* ferroelectric orthorhombic HfO₂, Mg_{Hf}-Zr_{Hf} pair: PBE0 (remark: the host may rearrange around Mg_Hf–Zr_Hf(+1)) (+/0) thermodynamic transition level above the valence band edge 1.09 eV
* Y4Si2O7S3 in I41/amd, interstitial H: HSE06 (+/-) thermodynamic transition level above the valence band edge 2.35 eV, (+/-) thermodynamic transition level below the conduction band edge 1.18 eV
* BiZn2VO6 in P-1, Zn vacancy, site 2i at 0.28 0.91 0.59: r2SCAN with HSE06 band edges (remark: further charges may be stable) (2+/-) thermodynamic transition level above the valence band edge 1.03 eV, (2+/-) thermodynamic transition level below the conduction band edge 3.01 eV, (-/2-) thermodynamic transition level above the valence band edge 1.32 eV, (-/2-) thermodynamic transition level below the conduction band edge 2.72 eV
* Ruddlesden-Popper Sr2HfO4 in I4/mmm, Al on Hf's site: HSE06 (remark: further charges may be stable; The perfect crystal gains by a distortion that a defect or a carrier set off in another calculation, so it is probably unstable at 0 K, and these numbers are for the undistorted form) (+/0) thermodynamic transition level above the valence band edge 0.25 eV, (+/0) thermodynamic transition level below the conduction band edge 5.01 eV, (0/-) thermodynamic transition level above the valence band edge 0.80 eV, (0/-) thermodynamic transition level below the conduction band edge 4.47 eV
* 3C-SiC in F-43m, Al on Si's site next to a vacancy of Si: HSE06 (remark: Al_Si–v_Si(+1) can rearrange into a lower defect; Al_Si–v_Si(0) can rearrange into a lower defect; Al_Si–v_Si can rearrange into a lower defect) (+/0) thermodynamic transition level above the valence band edge 0.07 eV, (+/0) thermodynamic transition level below the conduction band edge 2.16 eV
* orthorhombic Ta₃N₅, Nᵢ defect: r2SCAN with HSE06 band edges (+/0) thermodynamic transition level above the valence band edge 1.02 eV, (+/0) thermodynamic transition level below the conduction band edge 1.22 eV, (0/-) thermodynamic transition level above the valence band edge 2.14 eV, (0/-) thermodynamic transition level below the conduction band edge 0.10 eV, (-/3-) thermodynamic transition level above the valence band edge 2.16 eV, (-/3-) thermodynamic transition level below the conduction band edge 0.08 eV
* wurtzite GaN, Ca_{Ga}-Sc_{Ga} pair: HSE06 (+/0) thermodynamic transition level above the valence band edge 0.06 eV, (+/0) thermodynamic transition level below the conduction band edge 3.14 eV, (0/-) thermodynamic transition level above the valence band edge 0.48 eV, (0/-) thermodynamic transition level below the conduction band edge 2.72 eV
* Sr₂B₅O₉(OH)·H₂O in No. 1, F_{O} defect, site 1a: 0.85 0.21 0.21: r2SCAN with HSE06 band edges (+/-) thermodynamic transition level above the valence band edge 3.80 eV, (+/-) thermodynamic transition level below the conduction band edge 3.16 eV